DFT results

Calculations on the bond-breaking step that turns adsorbed CH$_3$NCCH into adsorbed CH$_2$NCCH plus hydrogen adatom on Al/Co-terminated CoAl(110) with RPBE//rev-vdW-DF2 yield a reaction barrier measured from the adsorbed reactant of 0.69 eV.

With HSE06 on r²SCAN+rVV10 geometries, we obtain for a substrate-free Hf$_{0.5}$Zr$_{0.5}$O$_2$ film with a thickness of 4 cation layers, cut parallel to the (011) plane of the polar Pca21 crystal ([001] polar axis, Hf and Zr on alternating atomic planes, adsorption of 3 H$_2$O per face plus transfer of 1 H⁺ from the positive to the negative face in each 37 Å² cell) (remark: this method missed its lab check; sensitive to the arrangement of H; the k-mesh can miss a band edge) an ionisation energy I from bulk E$_v$ at the surface with positive bound charge of 7.67 eV and an ionisation potential from the bulk valence band maximum at the negatively polarised face of 6.75 eV.